First-principles data

Compound	Space group	Case	Method	Remark	Result
monoclinic ZrO2	-	gallium–tantalum complex (GaZr–TaZr), charge -1, spin 1/2, about C1 symmetry, nucleus: Zr with 7 O at 2.04 to 2.28 Å, 3.42 Å from the atom with the most spin	DD-PBE0 on HSE06 geometries	not checked against measurements	quadrupole coupling eQVzz/h of ⁹¹Zr -21.9 MHz
ordered Hf0.5Zr0.5O2	Pc, no. 7	yttrium–vacancy complex (YHf–VO), polar orthorhombic phase, Hf and Zr in alternate (001) planes, charge 0, spin 1/2, on the O site with 2 Hf and 1 Zr at a mean 2.11 Å, about C1 symmetry, nucleus: Zr with 7 O at 2.04 to 2.28 Å, 3.54 Å from the atom with the most spin	HSE06	-	quadrupole coupling eQVzz/h of ⁹¹Zr 22.5 MHz; field-gradient asymmetry η 0.29; net spin on the atom (in its Voronoi cell) 0.006 electrons; net s spin on the atom (in its PAW sphere) 0.002 electrons; net d spin on the atom (in its PAW sphere) 0.004 electrons
polar orthorhombic HfO2	Pca2_1, no. 29	titanium–zirconium complex (TiHf–ZrHf), charge +1, spin 1/2, about C1 symmetry, nucleus: Zr with 7 O at 2.01 to 2.51 Å, part of the defect, 4.68 Å from the atom with the most spin	DD-PBE0 on HSE06 geometries	not checked against measurements; a lower, rearranged state exists; the electron may be partly the host's own	quadrupole coupling eQVzz/h of ⁹¹Zr -42.5 MHz